DFT results

Q: What does HSE06 give for interstitial Ag in GeSi3 (P-4m2, no. 115) (ordered compound, μi set to the pure elements) (remark: a lower state may be missing; not checked against measurements)?
A: The formation energy with the Fermi level at midgap is 2.27 eV, the lowest-formation-energy charge state at midgap is 1 e, the ΔEf(q = +1) with the Fermi energy at the VBM is 1.80 eV and the ΔEf(q = 0) with the Fermi energy at the VBM is 2.69 eV.

Task: estimate the HSE06 result for P at the Y position in Al3YN4 (Cm, no. 8) (ordered compound, μi set to the pure elements) (remark: a hybrid suits this metal reservoir poorly; not checked against measurements).
Answer: formation energy with the Fermi level at midgap 0.11 eV, lowest-formation-energy charge state at midgap 2 e, ΔEf(q = +2) with the Fermi energy at the VBM -3.63 eV and ΔEf(q = 0) with the Fermi energy at the VBM 3.39 eV

Q: What does HSE06 give for In at the Ba position in rhombohedral barium titanium oxide (R3m, no. 160) (chemical potentials referenced to the elemental phases) (remark: not checked against measurements)?
A: The formation energy with the Fermi level at midgap is 4.96 eV, the lowest-formation-energy charge state at midgap is 1 e, the ΔEf(q = +1) with the Fermi energy at the VBM is 2.81 eV, the ΔEf(q = 0) with the Fermi energy at the VBM is 5.59 eV and the ΔEf(q = -1) with the Fermi energy at the VBM is 8.47 eV.

Q: What does HSE06 give for Li on Cd's site in wurtzite CdSe (P63mc) (with the pure elements as reservoirs) (remark: not checked against measurements)?
A: The formation energy with the Fermi level at midgap is -0.13 eV, the lowest-formation-energy charge state at midgap is -1 e, the ΔEf(q = +1) with the Fermi energy at the VBM is 0.38 eV and the ΔEf(q = -1) with the Fermi energy at the VBM is 0.66 eV.

Q: What does r2SCAN with HSE06 band edges give for Sb at the Te position in alpha-tellurium(IV) oxide (chemical potentials referenced to the elemental phases) (remark: not checked against measurements)?
A: The formation energy with the Fermi level at midgap is -0.70 eV and the lowest-formation-energy charge state at midgap is -1 e.

Q: What does rev-vdW-DF2 with HSE06 band edges give for Ca at the Ga position in ZnInGaO4 (IGZO) (R3m, no. 160) (chemical potentials referenced to the elemental phases) (remark: not checked against measurements)?
A: The formation energy with the Fermi level at midgap is -0.13 eV and the lowest-formation-energy charge state at midgap is -1 e.

Task: estimate the HSE06 result for interstitial C in cristobalite-like germanium(IV) selenide (I-42d, no. 122) (chemical potentials referenced to the elemental phases) (remark: a lower state may be missing; not checked against measurements).
Answer: formation energy with the Fermi level at midgap 3.18 eV, lowest-formation-energy charge state at midgap 0.00 e, ΔEf(q = +2) with the Fermi energy at the VBM 2.25 eV, ΔEf(q = 0) with the Fermi energy at the VBM 3.18 eV, ΔEf(q = -1) with the Fermi energy at the VBM 5.16 eV and ΔEf(q = -2) with the Fermi energy at the VBM 7.37 eV

Task: estimate the r2SCAN with HSE06 band edges result for interstitial P in alpha-aluminium oxide (chemical potentials referenced to the elemental phases) (remark: a lower state may be missing; not converged with the cell's size; an unsure finite-size correction; not checked against measurements).
Answer: formation energy with the Fermi level at midgap 7.53 eV and lowest-formation-energy charge state at midgap 3 e

Task: estimate the rev-vdW-DF2 with HSE06 band edges result for C at the O position in HfZrO4 (hafnium zirconate) (Cmmm, no. 65) (site 4g, 1 × Hf + 2 × Zr, mean distance 2.10 Å, all Δμ = 0 relative to the elemental phases) (remark: not checked against measurements).
Answer: formation energy with the Fermi level at midgap 8.85 eV and lowest-formation-energy charge state at midgap 4 e

Task: estimate the rev-vdW-DF2 with HSE06 band edges result for Er at the Ga position in GaN (gallium mononitride) (chemical potentials referenced to the elemental phases) (remark: the guest's 4f shell is frozen; not checked against measurements).
Answer: formation energy with the Fermi level at midgap -0.84 eV and lowest-formation-energy charge state at midgap 0.00 e

Q: What does r2SCAN+rVV10 with HSE06 band edges give for Na at the Mo position in 2H-molybdenum(IV) selenide (P63/mmc, no. 194) (chemical potentials referenced to the elemental phases) (remark: not checked against measurements)?
A: The formation energy with the Fermi level at midgap is 4.30 eV and the lowest-formation-energy charge state at midgap is -1 e.

Task: estimate the r2SCAN with HSE06 band edges result for Zr at the Ti position in cubic perovskite strontium titanium oxide (chemical potentials referenced to the elemental phases) (remark: not checked against measurements).
Answer: formation energy with the Fermi level at midgap -0.28 eV and lowest-formation-energy charge state at midgap 0.00 e

Q: What does HSE06 give for La at the Si position in zinc blende GeSi (chemical potentials referenced to the elemental phases) (remark: a hybrid suits this metal reservoir poorly; not checked against measurements)?
A: The formation energy with the Fermi level at midgap is 2.08 eV, the lowest-formation-energy charge state at midgap is -1 e and the ΔEf(q = -1) with the Fermi energy at the VBM is 2.63 eV.

Q: What does HSE06 give for interstitial Ag in alpha-germanium(II) telluride (chemical potentials referenced to the elemental phases) (remark: a lower state may be missing; not checked against measurements)?
A: The formation energy with the Fermi level at midgap is 1.44 eV, the lowest-formation-energy charge state at midgap is 1 e, the ΔEf(q = +1) with the Fermi energy at the VBM is 1.07 eV and the ΔEf(q = -1) with the Fermi energy at the VBM is 2.07 eV.

Q: What does rev-vdW-DF2 with HSE06 band edges give for B at the O position in tetragonal rutile tin(IV) oxide (chemical potentials referenced to the elemental phases) (remark: not checked against measurements)?
A: The formation energy with the Fermi level at midgap is -0.09 eV and the lowest-formation-energy charge state at midgap is 3 e.

Task: estimate the rev-vdW-DF2 with HSE06 band edges result for Ge on As's site in cubic BAs (F-43m) (with the pure elements as reservoirs) (remark: not checked against measurements).
Answer: formation energy with the Fermi level at midgap 0.58 eV and lowest-formation-energy charge state at midgap -1 e

Q: What does HSE06 give for Ge at the Ga position in corundum-type gallia (chemical potentials referenced to the elemental phases) (remark: not checked against measurements)?
A: The formation energy with the Fermi level at midgap is 0.16 eV, the lowest-formation-energy charge state at midgap is 1 e and the ΔEf(q = +1) with the Fermi energy at the VBM is -2.15 eV.

Task: estimate the rev-vdW-DF2 with HSE06 band edges result for Hf at the Al position in Al7ScN8 (Cm, no. 8) (chemically ordered alloy, 2a site, 4 N neighbors, mean bond length 1.91 Å, elemental reservoirs) (remark: not checked against measurements).
Answer: formation energy with the Fermi level at midgap 0.33 eV and lowest-formation-energy charge state at midgap 1 e

Task: estimate the rev-vdW-DF2 with HSE06 band edges result for Na on Mo's site in 3R-MoS2 (R3m) (with the pure elements as reservoirs) (remark: not checked against measurements).
Answer: formation energy with the Fermi level at midgap 5.18 eV and lowest-formation-energy charge state at midgap -1 e

Task: estimate the HSE06 result for Cu at the Ge position in Ge4Se3S (P-1, no. 2) (ordered alloy, site 2i, nearest neighbors S ×1 and Se ×2, mean distance 2.53 Å, μ set to pure-element values) (remark: not checked against measurements).
Answer: formation energy with the Fermi level at midgap -0.17 eV, lowest-formation-energy charge state at midgap -1 e, ΔEf(q = 0) with the Fermi energy at the VBM 0.49 eV and ΔEf(q = -1) with the Fermi energy at the VBM 0.56 eV

Task: estimate the rev-vdW-DF2 with HSE06 band edges result for interstitial W in AlAs (aluminium arsenide) (chemical potentials referenced to the elemental phases) (remark: a lower state may be missing; not checked against measurements).
Answer: formation energy with the Fermi level at midgap 4.30 eV and lowest-formation-energy charge state at midgap 1 e

Q: What does rev-vdW-DF2 with HSE06 band edges give for As at the O position in ZrO2 (zirconium oxide) (P42/nmc, no. 137) (chemical potentials referenced to the elemental phases) (remark: an unsure finite-size correction; not checked against measurements)?
A: The formation energy with the Fermi level at midgap is 7.07 eV and the lowest-formation-energy charge state at midgap is 5 e.

Task: estimate the rev-vdW-DF2 with HSE06 band edges result for P on As's site in In3AlAs4 (P-43m) (an ordered alloy, with the pure elements as reservoirs) (remark: not checked against measurements).
Answer: formation energy with the Fermi level at midgap -0.09 eV and lowest-formation-energy charge state at midgap 0.00 e

Task: estimate the rev-vdW-DF2 with HSE06 band edges result for Sn at the Pb position in galena (lead sulphide) (chemical potentials referenced to the elemental phases) (remark: not checked against measurements).
Answer: formation energy with the Fermi level at midgap 0.20 eV and lowest-formation-energy charge state at midgap 0.00 e